DFT results

Formula; Case; Theory; Remark; Initial-state O 1s binding-energy shift (relative to its element's mean in the defect-free film) [eV]; Initial-state O 1s binding-energy shift (relative to the same atom without the defect) [eV]
InGaZnO4 in the amorphous state; "O atom (bonded to 2 In, 1 Ga and 1 Zn; 2.87 Å from the defect) at interstitial H (charge +1; as a hydroxyl; nearest metals Zn at 2.2 Å, In at 2.6 Å, Ga at 2.7 Å, In at 2.8 Å and Ga at 2.9 Å)"; DFT-r2SCAN; "not checked against measurements; a learned potential made the glass; without the cell's charged background, about 0.2 eV higher per unit of positive charge; with the core hole its sign may differ"; 0.64; -0.11